First-principles data

Within PBE+D3(BJ), a neutral N vacancy in ZrNI [R-3m] (24-atom cell) (remark: doubtful) is found to have a net spin magnetization integrated over the cell of 0.091 μB and a largest atomic spin magnetic moment of 0.009 μB.